First-principles data

CdZnTe2 (001) (P-4m2) [zincblende (100)]/BaCeO3 (010) (Pnma) was studied in r²SCAN+rVV10, where its work of separation equals 0.949 J m⁻², its shortest interatomic distance across the interface equals 1.89 Å and its interfacial dipole energy equals 2.37 eV.

Within r²SCAN+rVV10 with HSE06 band edges, a V (110) (Im-3m)/GaN (10-10) (P63mc) stack (remark: this method failed a lab check: a barrier's change between two metals on one substrate) is found to have an n-SBH of 0.892 eV and a p-SBH of 2.31 eV.

Within r²SCAN+rVV10 with HSE06 band edges, Pm-3m BaZrO3(110) on P63/m Ba4Ta2O9(0001), fit 2 is found to have a hole barrier from BaZrO3 into Ba4Ta2O9 of -0.583 eV and an electron barrier from Ba4Ta2O9 into BaZrO3 of -1.50 eV.

Within r²SCAN+rVV10 with HSE06 band edges, an Ag3Sn (001) (Pmmn)/MgSb2O6 (100) (P42/mnm) stack (remark: this method failed a lab check: a barrier's change between two metals on one substrate) is found to have an n-SBH of -0.00195 eV and a p-SBH of 3.27 eV.

BeO (10-10) (P63mc)/BaS (100) (Fm-3m), coincidence cell 2 was studied in r²SCAN+rVV10, where its work of separation equals 1.04 J m⁻², its shortest interatomic distance across the interface equals 2.32 Å and its interfacial dipole energy equals 1.27 eV.

Within r²SCAN+rVV10, V2GaC (0001) (P63/mmc)/ZnSiN2 (120) (Pna21) is found to have a shortest interatomic distance across the interface of 1.89 Å and an interfacial dipole energy of 0.487 eV.

Within r²SCAN+rVV10 with HSE06 band edges, a film of SnO2 (110) (P42/mnm) on BaZnOS (110) (Cmcm) is found to have a hole barrier from SnO2 into BaZnOS of -2.49 eV and an electron barrier from BaZnOS into SnO2 of -3.02 eV.

TiO2 (112) (I41/amd)/Bi2SiO5 (100) (Cmc21) was studied in r²SCAN+rVV10, where its shortest interatomic distance across the interface equals 2.02 Å.